Simulation summary

At the CCSD(T)//ωB97X-D3(BJ) level, O⁻ formation from gaseous RhOI₂ by electron-induced ion-pair dissociation, leaving a rearranged RhI₂⁺ fragment (remark: not checked against measurements; some of this molecule's thresholds have a large triples correction) shows a 0 K thermochemical threshold energy of 11.27 eV.
At the B2GP-PLYP-D3(BJ)//ωB97X-D3(BJ) level, the gas-phase dissociative ionization e⁻ + PhCF3 → Ph + CF3⁺ + 2 e⁻ (parent molecule: trifluoromethylbenzene) (remark: this method's mean absolute error is over its lab check's limit) shows a 0 K thermochemical threshold energy of 13.74 eV.